compound & space group & case & functional & result \\
\hline
Ba6As4BiSb & P31m, No. 157 & - & DFT-r2SCAN & mean atomic volume 39.2 Å³ per atom \\
SrPdRuGe2 (100) & I-4m2, No. 119 & t_film = 8.4 Å & LDA (VWN) & density of states N(E) averaged over approximately EF ± 0.2 eV 0.461 states/eV per atom \\